Calculated properties

[HSE06 hybrid DFT] V3Cu (Cmmm, no. 65): DOS within ~0.2 eV of EF = 0.640 states/eV per atom, Fermi-surface average of vF = 4.358 10⁵ m/s
[revTPSS] HfZrCN (P-6m2, no. 187): DOS within ~0.2 eV of EF = 0.246 states/eV per atom
[r2SCAN meta-GGA] Ti2NiAu (P4mm), -2.4% biaxial strain in the (100) plane: DOS within ~0.2 eV of EF = 0.746 states/eV per atom, Fermi-surface average of vF = 2.925 10⁵ m/s, strain energy per atom = 10.35 meV/atom, mean in-plane normal stress in the tension-positive convention = -4.422 GPa
[DFT-LDA] Sc2O2Te (P-3m1, no. 164): DOS within ~0.2 eV of EF = 0.139 states/eV per atom